Calculated properties

According to r²SCAN, a neutral aluminum vacancy defect in Al4W (#8) (site 4b at 0.47 0.25 0.92, Al-rich) has an energy of formation of 1.79 eV. According to r²SCAN, a neutral oxygen vacancy defect in Sn9TiO20 (#12) (site 4g at 0 0.3 0, O-rich) has an energy of formation of 4.36 eV. According to r²SCAN, a neutral lanthanum vacancy defect in perovskite lanthanum indate (La-rich) has an energy of formation of 12.80 eV. According to r²SCAN, a neutral Hf vacancy in Ba3HfF10 (Cmcm) (Hf-rich) has an energy of formation of 22.12 eV. According to r²SCAN, a neutral niobium vacancy defect in niobium monoxide (#221) (Nb-rich) has an energy of formation of 1.58 eV. According to r²SCAN+U+rVV10, a neutral molybdenum vacancy defect in MoCoTeO6 (#18) (Mo-rich) has an energy of formation of 9.34 eV. According to r²SCAN, a neutral S vacancy in HP2-SiS2 (P21/c) (site 4e at 0.26 0.14 0.25, S-rich) has an energy of formation of 2.34 eV. According to r²SCAN, a neutral germanium vacancy defect in molybdenum digermanide (#62) (site 4c at 0.14 0.25 0.46, Ge-rich) has an energy of formation of 2.46 eV.